Calculated properties

compound; space group; system; method; result
TiWO4; P21/c; -; r²SCAN+rVV10; net magnetic moment μ 0.00 μB per atom
YB; No. 166; -; isotropic Eliashberg theory in r²SCAN; Tc from the isotropic Eliashberg equations using r2SCAN with any SOC correction applied 4.2 K
BeNaP; No. 194; -; HSE06 with spin-orbit coupling where it matters, at 300 K; density of states effective mass for electrons mde with the HSE06 hybrid functional 2.26 m_0
Sc4MgN4; No. 139; -; DFT (r2SCAN); average volume per atom 12.5 Å3/atom
PaTe5; No. 63; (010) slab; r²SCAN+rVV10; electron work function 4.48 eV
RhWO4; Cmmm; -; r²SCAN+U; net magnetic moment μ 0.00 μB per atom
Ga2Zn4VNb; No. 123; -; DFT (r2SCAN); bulk modulus 137 GPa
V5K3O14; No. 2; temperature: 300; r²SCAN+rVV10; c-axis κ_lat at room temperature from first-principles Boltzmann transport (r²SCAN) 0.69 W/mK